First-principles data

crystal  system  method  remark  shortest nonbonded Si···Cl distance between adsorbate Si and surface Cl [angstrom]
trisilylamine adsorbed on Ge(100)-(2×1), with one Cl on each dimer atom  coverage 0.78 × 10¹⁴ cm⁻², molecular state  r2SCAN+rVV10  at best metastable, as a reacted form is lower in r2SCAN+rVV10  3.44